Compound, Symmetry, Method, ε_elec from r2SCAN
HfTiO4, P21212, DFT-r2SCAN, 5.52
Ba₂OTe, P4/nmm, DFT-r2SCAN, 4.83
CaAs₂O₆, P3̄1m, DFT-r2SCAN, 3.35
magnesium beryllium phosphide MgBe₂P₂, P3̄m1, DFT-r2SCAN, 8.63